* As4GaIn4P [R3m, rhombohedral], biaxial ε∥ = +1.5%, (0001) plane: LAK calculated band gap 0.48 eV
* L12 CrPd3 [Pm-3m, cubic]: optB86b-vdW calculated band gap 0.00 eV